[HSE06] SnInZn₂Ba, (100) film, about 9 Å thick (on the ordered crystal's own axes), with Tl for the outermost In: work function = 3.56 eV
[GGA-PBEsol] VTi₂C (112̄0) surface (space group P6₃/mmc), 4.4 Å film: work function = 3.56 eV
[r2SCAN+D3(BJ)] Bi₂Ti₆P (101̄0) surface (space group P6̄2m), 18.8 Å film: work function = 3.96 eV
[r²SCAN] NiPdP (1 0 0) surface (space group P4/nmm), 7.1 Å film: work function = 5.11 eV
[r²SCAN] CuInSn, (101) film, about 11 Å thick ({111} on the underlying cubic axes), with Pd for the outermost In: work function = 4.47 eV
[rev-vdW-DF2] Rh₈W (1 1 0) surface (space group I4/mmm), 11.4 Å film: work function = 4.84 eV
[optPBE-vdW] CoMgO₃ (0001) surface (space group R3̄), 4.5 Å film: work function = 3.97 eV
[GAM] YbPd2Si, (010) film, about 10 Å thick, with Au for the outermost Pd: work function = 4.20 eV
[HSE06] AlMg₃Sr₄ (1 1 0) surface (space group P4/mmm), 5.7 Å film: work function = 2.61 eV
[HSEsol] MnNi4Ge (space group C2/m), (100) surface, 11.2 Å film (remark: doubtful): work function = 4.02 eV
[optPBE-vdW] NiIr₃ (1 0 0) surface (space group I4/mmm), 5.6 Å film: work function = 5.54 eV
[r2SCAN+rVV10] SnNi₂Zr (101̄0) surface (space group P6₃/mmc), 7.3 Å film: work function = 3.95 eV
[r2SCAN+SOC] Pt₅Rh (1 0 0) surface (space group Cmmm), 9.7 Å film: work function = 5.59 eV
[GGA-PBEsol] SnZnY₂ (0 1 0) surface (space group P2₁/m), 8.4 Å film: work function = 3.35 eV
[rev-vdW-DF2] Cu₄ScLa (101̄0) surface (space group P6/mmm), 3.7 Å film: work function = 4.47 eV
[vdW-DF2] GaIrFeTi (1 1 0) surface (space group F4̄3m), 10.5 Å film: work function = 4.92 eV
[HSE06] Pd₄PtMg (1 0 0) surface (space group Cmmm), 5.9 Å film: work function = 4.87 eV
[r²SCAN] Nb2CoSi2 (space group C2/m), (100) surface, 8.4 Å film: work function = 4.03 eV
[WC] SnLiS₂ (101̄0) surface (space group R3̄m), 6.5 Å film (remark: doubtful): work function = 4.45 eV
[r2SCAN+SOC] Zr₂Sc₂N₃ (0 0 1) surface (space group C2/m), 5.4 Å film: work function = 3.43 eV
[rVV10] AlCu₅ (101̄0) surface (space group P6̄2m), 15.3 Å film: work function = 4.66 eV
[r2SCAN+SOC] W₅V₄Nb (1 1 0) surface (space group P4/mmm), 8.7 Å film: work function = 4.84 eV
[HSE06] Sn₂AgNi₃Sb (0 1 0) surface (space group Cm), 4.1 Å film: work function = 4.46 eV
[BEEF-vdW] RuCr₄, (100) film, about 10 Å thick ({210} on the underlying cubic axes), with Ta for the outermost Cr (remark: doubtful): work function = 4.22 eV